## aqueous cleavage of the Si-P bond of SiH2(OH)-PH2 (a cluster model of phosphorus-doped silicon) by water (helped by H3PO4), 3 further explicit waters, etchant at 1 mol/L, associative path
PBE0-D3(BJ)/SMD//B3LYP-D4 results
remark: this method missed its lab check; in ωB97M-V/SMD it lies below a neighboring minimum, so is no barrier from that side
Gibbs energy of the third transition state relative to the separated reactants (Si-P breaks and 4 H transfers, 25 °C): 35.2 kJ/mol

## the aqueous cleavage of the Si-N bond of Si(NHSiH3)3-NH2 (a cluster model of silicon nitride) by HO2⁻ (keeping its O-O bond), 3 further explicit waters, etchant at 1 mol/L, associative path
r2SCAN-D4/SMD//B3LYP-D4 results
remark: this method missed its lab check; in ωB97M-V/SMD it lies below a neighboring minimum, so is no barrier from that side
Gibbs energy of the third transition state relative to the separated reactants (Si-N breaks, 25 °C): 4.2 kJ/mol

## the aqueous cleavage of the Si-N bond of Si(NH2)F2-N(SiH3)2 (a cluster model of silicon nitride) by OH⁻ with N(CH3)4⁺, 3 further explicit waters, etchant at 1 mol/L, its parts already together, associative path
r2SCAN-D4/SMD//B3LYP-D4 results
remark: this method missed its lab check; in ωB97M-V/SMD it lies below a neighboring minimum, so is no barrier from that side
Gibbs energy of the third transition state relative to the separated reactants (H transfer, 25 °C): -15.2 kJ/mol

## reaction of the HF2⁻ anion with ScCl2(H2O)–NHSc(OH)2(H2O) (model compound for ScN) that cleaves the Sc–N linkage in water, 3 further explicit waters, etchant at 1 mol/L, a path on which the metal first binds the new group
r2SCAN-D4/SMD//B3LYP-D4 results
remark: this method missed its lab check; no saddle was found, so a constrained structure stands in for it; includes the metal's uptake of water; the metal may hold too few waters; forms with a further bridge, which can be much lower, were left out
Gibbs energy of the third transition state relative to the separated reactants (Sc-N breaks and H transfer, 25 °C): -108.5 kJ/mol